## cubic Zn4WO7 [F-43m, no. 216]
PBE results
m_e*: 1.15 m0

## Sc2InAlO6 [R3], -2% biaxial strain in the (0001) plane
LDA results
m_e*: 0.56 m0

## tetragonal BaSrZr2O6 [P4/mmm, no. 123], +0.8% uniaxial strain along [001]
r2SCAN results
m_e*: 0.52 m0

## orthorhombic CdSnMgO3 [Pmm2, no. 25]
LDA results
m_e*: 0.35 m0

## trigonal MgZn3S2Te2 [P3m1, no. 156]
PBE results
m_e*: 0.13 m0

## corundum-type Mg4Ta2O9, +1.2% biaxial strain in the (11-20) plane
PBEsol results
m_e*: 1.20 m0

## monoclinic La2Y3LuO9 [Cm, no. 8], -3% biaxial strain in the (100) plane
r2SCAN results
m_e*: 1.18 m0

## monoclinic GeSi3O8 [C2/m, no. 12], at 6 GPa
PBE+D3(BJ) results
m_e*: 0.47 m0

## Ba3HfTi2O9 [Pmm2]
RPBE results
m_e*: 0.83 m0

## alpha-CdSO4 [Pmn2_1, no. 31]
PBE results
m_e*: 0.43 m0

## monoclinic NaLi7O4 [Cm, no. 8], +1% biaxial strain in the (010) plane
PBE results
m_e*: 0.65 m0

## tetragonal KLaHf2S6 [P4/mmm, no. 123]
PBEsol results
m_e*: 0.23 m0